First-principles data

a-GaZnO (Ga:Zn = 1:1), O atom (bonded to 1 Ga and 3 Zn; 3.74 Å from the defect) at interstitial H (charge -1; as H on metal; nearest metals Zn at 1.6 Å, Zn at 1.8 Å, Ga at 3.1 Å, Ga at 3.1 Å and Zn at 3.3 Å)
functional: HSE06 on r2SCAN geometries
remark: such values missed their lab check; a learned potential made the glass; usually not the lowest form at this charge
C_Q (e²qQ/h) of ¹⁷O: -2.28 MHz

glassy In2O3, O atom (bonded to 3 In; 2.79 Å from the defect) at an O vacancy holding two H (charge 0; as two H on metals; the missing O was bonded to 4 In; nearest metals In at 2.1 Å, In at 2.2 Å, In at 2.4 Å, In at 2.9 Å and In at 3.9 Å)
functional: HSE06 on r2SCAN geometries
remark: such values missed their lab check; a learned potential made the glass
C_Q (e²qQ/h) of ¹⁷O: 5.40 MHz

amorphous In-Ga oxide (In:Ga = 1:5), O atom (bonded to 3 Ga; 3.58 Å from the defect) at an O vacancy (charge 0; the missing O was bonded to 3 Ga; nearest metals Ga at 1.5 Å, Ga at 1.8 Å, Ga at 2.4 Å, Ga at 2.9 Å and In at 3.6 Å)
functional: DFT-r2SCAN
remark: such values missed their lab check; a learned potential made the glass
C_Q (e²qQ/h) of ¹⁷O: 4.68 MHz
electric-field-gradient (EFG) asymmetry η: 0.41

amorphous In-Ga-Zn-O (In:Ga:Zn = 2:1:3), O atom (bonded to 1 In and 3 Zn; 3.56 Å from the defect) at an O vacancy (charge 0; the missing O was bonded to 1 In, 1 Ga and 2 Zn; nearest metals Zn at 1.6 Å, Zn at 1.6 Å, In at 2.0 Å, Ga at 2.3 Å and Zn at 3.3 Å)
functional: DFT-r2SCAN
remark: such values missed their lab check; a learned potential made the glass
C_Q (e²qQ/h) of ¹⁷O: -3.23 MHz
electric-field-gradient (EFG) asymmetry η: 0.22

a-InGaO (In:Ga = 1:2), O atom (bonded to 3 In; 2.92 Å from the defect) at an O vacancy holding one H (charge +1; as H on metal; the missing O was bonded to 3 Ga; nearest metals Ga at 1.7 Å, Ga at 1.9 Å, Ga at 2.2 Å, In at 3.2 Å and Ga at 3.7 Å)
functional: LAK on r2SCAN geometries
remark: such values missed their lab check; a learned potential made the glass; includes a lasting rearrangement of the glass
C_Q (e²qQ/h) of ¹⁷O: 5.24 MHz

amorphous In-Ga oxide (In:Ga = 3:1), O atom (bonded to 3 In; 3.06 Å from the defect) at an O vacancy (charge 0; the missing O was bonded to 2 In and 2 Ga; nearest metals Ga at 1.5 Å, Ga at 1.7 Å, In at 2.5 Å, In at 2.7 Å and In at 3.6 Å)
functional: LAK on r2SCAN geometries
remark: such values missed their lab check; a learned potential made the glass
C_Q (e²qQ/h) of ¹⁷O: 4.22 MHz

amorphous Ga-Zn oxide (Ga:Zn = 5:1), O atom (bonded to 3 Ga and 1 Zn; 2.95 Å from the defect) at an O vacancy holding one H (charge -1; as H on metal; the missing O was bonded to 3 Ga; nearest metals Ga at 1.9 Å, Ga at 2.0 Å, Ga at 2.5 Å, Ga at 2.9 Å and Zn at 3.0 Å)
functional: LAK on r2SCAN geometries
remark: such values missed their lab check; a learned potential made the glass; metals trap two of the electrons; includes a lasting rearrangement of the glass
C_Q (e²qQ/h) of ¹⁷O: 3.24 MHz

amorphous In-Ga-Zn-O (In:Ga:Zn = 1:4:1), O atom (bonded to 3 Ga at 1.81 to 2.08 Å), defect-free, quenched sample 4
functional: r2SCAN with semicore states
remark: such values missed their lab check; a learned potential made the glass
C_Q (e²qQ/h) of ¹⁷O: 5.24 MHz

amorphous In-Ga-Zn-O (In:Ga:Zn = 1:3:6), O atom (bonded to 1 Ga and 3 Zn; 3.45 Å from the defect) at interstitial H (charge -1; as a hydroxyl; nearest metals Zn at 2.6 Å, Zn at 2.7 Å, Zn at 2.9 Å, Ga at 3.0 Å and In at 3.2 Å)
functional: LAK on r2SCAN geometries
remark: such values missed their lab check; a learned potential made the glass; it may ionize in a larger cell; metals trap two of the electrons, and in HSE06 such forms are almost never as stable as charge +1
C_Q (e²qQ/h) of ¹⁷O: -1.84 MHz

amorphous In-Ga oxide (In:Ga = 1:1), O atom (bonded to 3 Ga; 3.93 Å from the defect) at an O vacancy (charge +2; the missing O was bonded to 1 In and 2 Ga; nearest metals Ga at 2.1 Å, In at 2.3 Å, Ga at 2.4 Å, Ga at 3.0 Å and In at 3.5 Å)
functional: HSE06 on r2SCAN geometries
remark: such values missed their lab check; a learned potential made the glass
C_Q (e²qQ/h) of ¹⁷O: 5.72 MHz

amorphous In-Ga-Zn oxide (In:Ga:Zn = 4:1:1), O atom (bonded to 3 In and 1 Ga; 3.53 Å from the defect) at interstitial H (charge -1; as a hydroxyl; nearest metals Zn at 2.4 Å, In at 2.7 Å, In at 3.1 Å, Ga at 3.1 Å and Ga at 3.2 Å)
functional: DFT-r2SCAN
remark: such values missed their lab check; a learned potential made the glass; it may ionize in a larger cell; metals trap two of the electrons, and in HSE06 such forms are almost never as stable as charge +1; includes a lasting rearrangement of the glass
C_Q (e²qQ/h) of ¹⁷O: -2.49 MHz
electric-field-gradient (EFG) asymmetry η: 0.70

amorphous In-Ga-Zn-O (In:Ga:Zn = 5:1:6), O atom (bonded to 2 In and 2 Zn at 2.01 to 2.18 Å), defect-free, quenched sample 7
functional: r2SCAN with semicore states
remark: such values missed their lab check; a learned potential made the glass
C_Q (e²qQ/h) of ¹⁷O: -2.46 MHz

a-GaZnO (Ga:Zn = 1:2), O atom (bonded to 2 Ga and 1 Zn; 3.44 Å from the defect) at an O vacancy holding one H (charge +1; as H on metal; the missing O was bonded to 4 Zn; nearest metals Zn at 1.7 Å, Zn at 1.9 Å, Zn at 2.1 Å, Zn at 2.4 Å and Zn at 3.4 Å)
functional: HSE06 on r2SCAN geometries
remark: such values missed their lab check; a learned potential made the glass; the sign means little, as η is near 1
C_Q (e²qQ/h) of ¹⁷O: 4.66 MHz

amorphous In-Ga-Zn-O (In:Ga:Zn = 3:2:1), O atom (bonded to 4 In; 3.27 Å from the defect) at an O vacancy (charge +2; the missing O was bonded to 1 In, 1 Ga and 1 Zn; nearest metals In at 2.2 Å, Ga at 2.5 Å, Zn at 2.7 Å, Zn at 2.7 Å and In at 3.5 Å)
functional: HSE06 on r2SCAN geometries
remark: such values missed their lab check; a learned potential made the glass
C_Q (e²qQ/h) of ¹⁷O: 1.92 MHz

amorphous In-Zn oxide (In:Zn = 2:1), O atom (of a hydroxyl; neighbours In at 2.28 Å (which has 6 O), In at 2.36 Å (6 O), In at 2.53 Å (4 O); H at 0.995 Å; 0.99 Å from the defect) at interstitial H (charge -1; as a hydroxyl; nearest metals In at 2.4 Å, In at 2.7 Å, In at 2.7 Å, In at 2.8 Å and Zn at 2.8 Å)
functional: DFT-r2SCAN
remark: such values missed their lab check; a learned potential made the glass; the structure isn't a minimum in HSE06; it may ionize in a larger cell; metals trap two of the electrons, and in HSE06 such forms are almost never as stable as charge +1
C_Q (e²qQ/h) of ¹⁷O: -4.76 MHz
electric-field-gradient (EFG) asymmetry η: 0.40

a-InZnO (In:Zn = 1:1), O atom (bonded to 2 In and 2 Zn at 1.96 to 2.26 Å), defect-free, quenched sample 6
functional: r2SCAN with semicore states
remark: such values missed their lab check; a learned potential made the glass
C_Q (e²qQ/h) of ¹⁷O: -1.43 MHz

a-InZnO (In:Zn = 1:2), O atom (bonded to 3 In at 2.04 to 2.10 Å), defect-free, quenched sample 5
functional: LAK on r2SCAN geometries
remark: such values missed their lab check; a learned potential made the glass; the sign means little, as η is near 1
C_Q (e²qQ/h) of ¹⁷O: 3.93 MHz

amorphous In-Ga-Zn-O (In:Ga:Zn = 3:1:1), O atom (bonded to 2 In and 1 Ga at 1.86 to 2.19 Å), defect-free, quenched sample 8
functional: LAK on r2SCAN geometries
remark: such values missed their lab check; a learned potential made the glass
C_Q (e²qQ/h) of ¹⁷O: 4.83 MHz

a-GaZnO (Ga:Zn = 2:1), O atom (bonded to 2 Ga and 2 Zn; to 1 Ga and 2 Zn without the defect; 3.29 Å from the defect) at an O vacancy holding one H (charge -1; as H on metal; the missing O was bonded to 3 Ga; nearest metals Ga at 1.2 Å, Ga at 1.8 Å, Ga at 2.8 Å, Ga at 2.9 Å and Zn at 3.5 Å)
functional: DFT-r2SCAN
remark: such values missed their lab check; a learned potential made the glass; metals trap two of the electrons; the sign means little, as η is near 1
C_Q (e²qQ/h) of ¹⁷O: -1.85 MHz
electric-field-gradient (EFG) asymmetry η: 0.99

a-InGaZnO4 (cooling rate 270 K/ps), O atom (bonded to 1 Ga and 2 Zn; 3.28 Å from the defect) at an O vacancy with one H 3.5 Å away (charge -1; as H on metal; the missing O was bonded to 1 In and 3 Zn; the metals nearest to the vacant site are In at 1.6 Å, In at 1.8 Å, Zn at 2.0 Å, Zn at 3.6 Å and In at 3.9 Å)
functional: LAK on r2SCAN geometries
remark: such values missed their lab check; a learned potential made the glass; metals trap two of the electrons, and in HSE06 such forms are almost never as stable as charge +1; includes a lasting rearrangement of the glass
C_Q (e²qQ/h) of ¹⁷O: 4.12 MHz

amorphous In-Ga-Zn-O (In:Ga:Zn = 1:1:2), O atom (bonded to 2 Ga and 1 Zn; 3.10 Å from the defect) at an O vacancy (charge +2; the missing O was bonded to 2 Ga and 1 Zn; nearest metals Zn at 2.6 Å, Ga at 2.9 Å, Ga at 3.0 Å, Zn at 3.1 Å and Zn at 3.2 Å)
functional: HSE06 on r2SCAN geometries
remark: such values missed their lab check; a learned potential made the glass; includes a lasting rearrangement of the glass
C_Q (e²qQ/h) of ¹⁷O: 4.11 MHz

amorphous Ga-Zn oxide (Ga:Zn = 1:5), O atom (bonded to 1 Ga and 2 Zn; 3.34 Å from the defect) (the lower in coupling of 2 such) at interstitial H (charge +1; as a hydroxyl; nearest metals Zn at 2.4 Å, Ga at 2.5 Å, Zn at 2.6 Å, Zn at 2.6 Å and Zn at 2.8 Å)
functional: DFT-r2SCAN
remark: such values missed their lab check; a learned potential made the glass; includes a lasting rearrangement of the glass
C_Q (e²qQ/h) of ¹⁷O: 4.77 MHz
electric-field-gradient (EFG) asymmetry η: 0.22

amorphous In-Ga-Zn-O (In:Ga:Zn = 10:1:1), O atom (bonded to 1 In, 1 Ga and 1 Zn; 3.42 Å from the defect) at interstitial H (charge -1; as H on metal; nearest metals In at 1.8 Å, Zn at 2.2 Å, In at 2.8 Å, In at 3.2 Å and In at 3.2 Å)
functional: DFT-r2SCAN
remark: such values missed their lab check; a learned potential made the glass; usually not the lowest form at this charge; includes a lasting rearrangement of the glass
C_Q (e²qQ/h) of ¹⁷O: 4.81 MHz
electric-field-gradient (EFG) asymmetry η: 0.74

a-InGaO (In:Ga = 2:1), O atom (bonded to 3 In and 1 Ga; 3.00 Å from the defect) at an O vacancy (charge 0; the missing O was bonded to 1 In and 2 Ga; nearest metals Ga at 1.5 Å, In at 2.1 Å, Ga at 2.1 Å, In at 3.0 Å and In at 3.5 Å)
functional: DFT-r2SCAN
remark: such values missed their lab check; a learned potential made the glass
C_Q (e²qQ/h) of ¹⁷O: -2.55 MHz
electric-field-gradient (EFG) asymmetry η: 0.86

amorphous Ga2O3, O atom (bonded to 3 Ga; 2.80 Å from the defect) at an O vacancy holding one H (charge -1; as H on metal; the missing O was bonded to 3 Ga; nearest metals Ga at 1.4 Å, Ga at 1.5 Å, Ga at 2.6 Å, Ga at 2.8 Å and Ga at 3.4 Å)
functional: DFT-r2SCAN
remark: such values missed their lab check; a learned potential made the glass; the structure isn't a minimum in HSE06; metals trap two of the electrons
C_Q (e²qQ/h) of ¹⁷O: 6.75 MHz
electric-field-gradient (EFG) asymmetry η: 0.12

amorphous In-Ga-Zn-O (In:Ga:Zn = 2:1:1), O atom (bonded to 3 In and 1 Zn at 2.02 to 2.31 Å), defect-free, quenched sample 8
functional: r2SCAN with semicore states
remark: such values missed their lab check; a learned potential made the glass
C_Q (e²qQ/h) of ¹⁷O: 2.33 MHz

amorphous In-Ga-Zn-O (In:Ga:Zn = 2:3:1), O atom (bonded to 3 In and 1 Zn; 3.18 Å from the defect) at interstitial H (charge +1; as a hydroxyl; nearest metals Ga at 2.5 Å, Zn at 2.6 Å, Zn at 2.8 Å, In at 2.9 Å and In at 2.9 Å)
functional: DFT-r2SCAN
remark: such values missed their lab check; a learned potential made the glass
C_Q (e²qQ/h) of ¹⁷O: 1.13 MHz
electric-field-gradient (EFG) asymmetry η: 0.84

amorphous In-Ga-Zn-O (In:Ga:Zn = 1:3:2), O atom (bonded to 3 Ga; 3.02 Å from the defect) at interstitial H (charge -1; as a hydroxyl; nearest metals Zn at 2.7 Å, Ga at 2.7 Å, Ga at 2.9 Å, In at 2.9 Å and Ga at 3.2 Å)
functional: DFT-r2SCAN
remark: such values missed their lab check; a learned potential made the glass; metals trap two of the electrons, and in HSE06 such forms are almost never as stable as charge +1
C_Q (e²qQ/h) of ¹⁷O: 5.79 MHz
electric-field-gradient (EFG) asymmetry η: 0.34